According to LDA, a CuInP2S6-type monolayer of CuAlP2Se6 (in a form with no polar shift, on its own relaxed lattice) (remark: not checked against measurements) has an energy measured from the polar state of -42.58 meV per 10-atom cell.